Computed values

We ran r2SCAN+rVV10 on a 3-atom Zn cluster on monolayer WS2 (lowest heaped or upright form) (remark: the heaped form may be barely stable, or a saddle) and found that its shortest Zn-Zn bond length in the cluster is 2.60 Å, its minimum distance to surface S atoms is 2.80 Å, its cluster net charge from Bader analysis is 0.34 e, its total Hirshfeld spin moment of the cluster is 0.0 Bohr magnetons and its binding energy of the cluster to the surface, relative to the free cluster in the same frozen geometry (positive if bound) is 0.37 eV. We ran r2SCAN+rVV10 on Zn3 cluster on Cu(100) (lowest-energy structure lying parallel to the surface) and found that its shortest Zn-Zn bond length in the cluster is 2.54 Å, its minimum distance to surface Cu atoms is 2.43 Å, its cluster net charge from Bader analysis is 0.36 e, its total Hirshfeld spin moment of the cluster is 0.0 Bohr magnetons and its binding energy of the cluster to the surface, relative to the free cluster in the same frozen geometry (positive if bound) is 5.44 eV. We ran r2SCAN+rVV10 on Zn_6 on Si(111) terminated with 1 ML CH3, counted as one CH3 per top Si atom (lowest-energy structure lying parallel to the surface) and found that its shortest Zn-Zn bond length in the cluster is 2.56 Å, its minimum distance to surface H atoms is 2.92 Å, its cluster net charge from Bader analysis is 0.07 e, its total Hirshfeld spin moment of the cluster is 0.0 Bohr magnetons and its binding energy of the cluster to the surface, relative to the free cluster in the same frozen geometry (positive if bound) is 0.85 eV. We ran r2SCAN+rVV10 on a cluster of 3 Zn atoms on the bare GaAs(110) surface (most stable 3D or vertical isomer) and found that its shortest Zn-Zn bond length in the cluster is 2.51 Å, its minimum distance to surface Ga atoms is 2.48 Å, its cluster net charge from Bader analysis is 0.45 e, its total Hirshfeld spin moment of the cluster is 0.0 Bohr magnetons and its binding energy of the cluster to the surface, relative to the free cluster in the same frozen geometry (positive if bound) is 2.48 eV.